| Compound | Symmetry | Theory | Result |
|---|---|---|---|
| YScIr6B | F-43m, no. 216 | DFT-r2SCAN | density 16.17 g/cm³; mean distance to the nearest neighbour 2.269 Å; lattice constant a 8.108 Å; mean distance from Sc to its 12 nearest neighbours 2.868 Å; mean distance from Y to its 12 nearest neighbours 2.868 Å |
| Ti12C3ON2 | Cmm2, no. 35 | DFT-r2SCAN | density 4.770 g/cm³; mean distance to the nearest neighbour 2.079 Å; lattice constant a 7.029 Å; lattice constant b 7.036 Å; lattice constant c 9.214 Å; mean distance from C to its 6 nearest neighbours 2.104 Å |
| TlHgInBrCl5 | P1, no. 1 | DFT-r2SCAN | density 4.557 g/cm³; mean distance to the nearest neighbour 2.622 Å; lattice constant a 6.751 Å; lattice constant b 6.825 Å; lattice constant c 6.971 Å; mean distance from Cl to its 2 nearest neighbours 2.632 Å |
| ZrMnZn2Cu2 | Imm2 | DFT-PBEsol | density 8.008 g/cm³; mean distance to the nearest neighbour 2.579 Å; lattice constant a 4.915 Å; lattice constant b 4.931 Å; lattice constant c 6.912 Å; mean distance from Zn to its 6 nearest neighbours 2.457 Å |
| ordered CsK0.5Rb0.5Te2Se | Cm, no. 8 | DFT-HSE06 | density 4.093 g/cm³; mean distance to the nearest neighbour 2.995 Å; lattice constant a 11.79 Å; lattice constant b 8.579 Å; lattice constant c 8.495 Å; β of the conventional cell 90.24 ° |
| ordered Zr0.5Ti0.5Se3 | P-1, no. 2 | HSE06+D3 | density 5.545 g/cm³; mean distance to the nearest neighbour 2.471 Å; lattice constant a 6.445 Å; lattice constant b 6.476 Å; lattice constant c 10.19 Å; mean distance from Zr to its 8 nearest neighbours 2.755 Å |
| ordered Al0.5In1.5B2Sb3As | Cm, no. 8 | r2SCAN+rVV10 | density 5.658 g/cm³; mean distance to the nearest neighbour 2.349 Å; lattice constant a 28.32 Å; lattice constant b 3.993 Å; lattice constant c 6.934 Å; β of the conventional cell 104.2 ° |
| Fe2Co3Pd2 | C2/m | DFT-PBEsol | density 9.892 g/cm³; mean distance to the nearest neighbour 2.498 Å; lattice constant a 8.140 Å; lattice constant b 3.634 Å; lattice constant c 5.752 Å; β of the conventional cell 98.39 ° |
| Ba2SrMnS4O2 | I4/mmm, no. 139 | DFT-PBEsol | density 4.368 g/cm³; mean distance to the nearest neighbour 2.358 Å; lattice constant a 7.277 Å; lattice constant c 8.291 Å; mean distance from O to its nearest neighbour 1.665 Å; mean distance from S to its nearest neighbour 2.372 Å |
| Pb2SnSTeSe | Cmcm, no. 63 | DFT-HSE06 | density 7.096 g/cm³; mean distance to the nearest neighbour 2.897 Å; lattice constant a 6.229 Å; lattice constant b 18.62 Å; lattice constant c 6.229 Å; mean distance from Se to its 6 nearest neighbours 3.122 Å |
| BaMnRhAsP | C222_1, no. 20 | DFT-PBEsol | density 6.895 g/cm³; mean distance to the nearest neighbour 2.496 Å; lattice constant a 5.636 Å; lattice constant b 12.18 Å; lattice constant c 5.628 Å; mean distance from P to its 4 nearest neighbours 2.261 Å |
| Cs2GeBr5I | I4mm, no. 107 | DFT-r2SCAN | density 4.317 g/cm³; mean distance to the nearest neighbour 2.835 Å; lattice constant a 7.863 Å; lattice constant c 10.76 Å; mean distance from Br to its nearest neighbour 2.510 Å |